Simulation summary

formula; space group; system; theory; result
Hf3SnO8; P2; In_Hf (site 1 of 3), site fraction 1/6; DFT-r2SCAN; "unit-cell parameter a 4.890 Å; unit cell dimension b 5.755 Å; c-axis length 5.248 Å; average nearest-neighbor distance at the 6-coordinate dopant site 2.168 Å; relative change in mean atomic volume 1.226 %"
TiTaW2Mo4; R-3m; -; DFT-r2SCAN; "unit-cell parameter a 4.486 Å; c-axis length 43.80 Å"
In2Si2O7; C2/m; Zn substituting for Si, 1 in 8; DFT-r2SCAN; "unit-cell parameter a 6.627 Å; unit cell dimension b 8.730 Å; c-axis length 4.756 Å; average nearest-neighbor distance at the 4-coordinate dopant site 1.862 Å; relative change in mean atomic volume 1.607 %"
ScZr5Ru4; P4/mmm; Ta_Zr (site 3 of 3), site fraction 1/20; DFT-r2SCAN; "unit-cell parameter a 3.261 Å; c-axis length 17.30 Å; average nearest-neighbor distance at the 8-coordinate dopant site 2.772 Å; relative change in mean atomic volume -0.518 %"
alpha-GeTe; R3m; Ti_Ge, site fraction 1/16; DFT-r2SCAN; "unit-cell parameter a 4.186 Å; c-axis length 10.96 Å; average nearest-neighbor distance at the 6-coordinate dopant site 2.966 Å; relative change in mean atomic volume -1.044 %"
ordered In0.5Al0.5Sb; R3m; (0001) biaxial strain ε = -1% (a {111} plane of the underlying cubic structure); DFT-PBEsol; "unit-cell parameter a 4.440 Å; c-axis length 22.08 Å"
Mo2NiAl5; P4/mmm; -; DFT-r2SCAN; "unit-cell parameter a 3.747 Å; c-axis length 8.166 Å"
BaRuAs; P4/nmm; -; DFT-r2SCAN; "unit-cell parameter a 4.200 Å; c-axis length 9.932 Å; crystal density 5.939 g cm⁻³; ⟨dNN⟩ 2.748 Å; mean As–neighbor distance (4 nearest neighbors) 2.439 Å"
MgLa2Pt2Al3; Cm; -; DFT-r2SCAN; "unit-cell parameter a 11.13 Å; unit cell dimension b 4.283 Å; c-axis length 7.322 Å; crystal density 7.358 g cm⁻³; ⟨dNN⟩ 2.700 Å; conventional unit cell angle β 90.27 degrees"
B2 IrAl; Pm-3m; Zr substituting for Ir, 1 in 16; DFT-r2SCAN; "unit-cell parameter a 3.018 Å; average nearest-neighbor distance at the 8-coordinate dopant site 2.719 Å; relative change in mean atomic volume 2.601 %"
ScZr2Rh4Zn; R-3m; -; DFT-r2SCAN; "unit-cell parameter a 4.508 Å; c-axis length 22.19 Å"
MgAuIn; F-43m; Ag_In, site fraction 1/16; DFT-r2SCAN; "unit-cell parameter a 6.448 Å; average nearest-neighbor distance at the 4-coordinate dopant site 2.826 Å; relative change in mean atomic volume -0.304 %"
V2Ru3Fe3; R3m; -; DFT-PBEsol; "unit-cell parameter a 4.136 Å; c-axis length 20.28 Å"
Cd2InVAs4; I-4; Mo_V, site fraction 1/4; DFT-PBEsol; "unit-cell parameter a 5.992 Å; c-axis length 11.57 Å; average nearest-neighbor distance at the 4-coordinate dopant site 2.383 Å; relative change in mean atomic volume 0.622 %"
In5GaSe3S3; P3m1; Te_Se (site 3 of 3), 16.7% Te-doped; HSE06+D3; "unit-cell parameter a 3.924 Å; c-axis length 25.19 Å; average nearest-neighbor distance at the 3-coordinate dopant site 2.760 Å; relative change in mean atomic volume 1.297 %"
Bi2Sb4Se4Te5; Cm; -; r²SCAN+D3(BJ); "unit-cell parameter a 20.34 Å; unit cell dimension b 4.211 Å; c-axis length 14.03 Å; crystal density 6.640 g cm⁻³; ⟨dNN⟩ 2.893 Å; conventional unit cell angle β 129.3 degrees"
chalcopyrite MgGeP2; -; -; DFT-r2SCAN; "unit-cell parameter a 5.768 Å; c-axis length 10.61 Å"
YLuO3; R-3; Sc substituting for Y, 1 in 6; DFT-r2SCAN; "unit-cell parameter a 5.670 Å; c-axis length 14.88 Å; average nearest-neighbor distance at the 6-coordinate dopant site 2.166 Å; relative change in mean atomic volume -1.840 %"
L12 Pt3In; Pm-3m; As_In, 6.25% As-doped; DFT-r2SCAN; "unit-cell parameter a 4.011 Å; average nearest-neighbor distance at the 12-coordinate dopant site 2.820 Å; relative change in mean atomic volume -0.248 %"
Ti3RuCoCu; P4mm; Sc_Ti (next to 4 Co, 4 Ru and 6 Ti), site fraction 1/12; DFT-PBEsol; "unit-cell parameter a 3.020 Å; c-axis length 9.037 Å; average nearest-neighbor distance at the 14-coordinate dopant site 2.811 Å; relative change in mean atomic volume 1.120 %"
TiWCoPt; Pmmm; Pb_Pt, site fraction 1/8; DFT-r2SCAN; "unit-cell parameter a 3.677 Å; unit cell dimension b 3.916 Å; c-axis length 3.949 Å; average nearest-neighbor distance at the 12-coordinate dopant site 2.794 Å; relative change in mean atomic volume 1.600 %"
In8P7As; Amm2; -; DFT-r2SCAN; "unit-cell parameter a 4.195 Å; unit cell dimension b 8.391 Å; c-axis length 23.69 Å"
stannite Cu2CdSnTe4; -; Al_Cd, site fraction 1/4; DFT-r2SCAN; "unit-cell parameter a 6.254 Å; c-axis length 12.33 Å; average nearest-neighbor distance at the 4-coordinate dopant site 2.653 Å; relative change in mean atomic volume -0.365 %"
Zr2C; C2/m; -; DFT-r2SCAN; "unit-cell parameter a 5.787 Å; unit cell dimension b 3.339 Å; c-axis length 5.724 Å"
ordered Hf0.6Ti0.4Se2; P-3m1; I_Se (site 3 of 5), site fraction 1/30; r²SCAN+D3(BJ); "unit-cell parameter a 3.678 Å; c-axis length 30.86 Å; average nearest-neighbor distance at the 3-coordinate dopant site 2.950 Å; relative change in mean atomic volume 0.801 %"
Cr3Si-type Nb3Rh; -; Ni_Rh, site fraction 1/8; DFT-r2SCAN; "unit-cell parameter a 5.139 Å; average nearest-neighbor distance at the 12-coordinate dopant site 2.854 Å; relative change in mean atomic volume -0.526 %"
TaMo6; R-3; -; DFT-r2SCAN; "unit-cell parameter a 11.84 Å; c-axis length 2.755 Å; crystal density 11.27 g cm⁻³; ⟨dNN⟩ 2.722 Å; mean Ta–neighbor distance (8 nearest neighbors) 2.758 Å"
Fe4Al3B2; P4/mmm; Co_Fe (14-fold site), site fraction 1/16; DFT-r2SCAN; "unit-cell parameter a 8.017 Å; c-axis length 2.763 Å; average nearest-neighbor distance at the 2-coordinate dopant site 2.004 Å; relative change in mean atomic volume -0.138 %"
LaZrSbO6; P312; -; DFT-HSE06; "unit-cell parameter a 5.401 Å; c-axis length 5.146 Å"
ZrTi3Ge3Si5; P2; -; DFT-r2SCAN; "unit-cell parameter a 4.941 Å; unit cell dimension b 8.519 Å; c-axis length 5.020 Å"
LiNbO3-type MgTiO3; -; Ir_Mg, site fraction 1/8; DFT-r2SCAN; "unit-cell parameter a 5.069 Å; c-axis length 13.81 Å; average nearest-neighbor distance at the 6-coordinate dopant site 2.071 Å; relative change in mean atomic volume 0.508 %"
Sr2Cu4ZnSi3; P-4m2; -; DFT-r2SCAN; "unit-cell parameter a 4.181 Å; c-axis length 9.991 Å"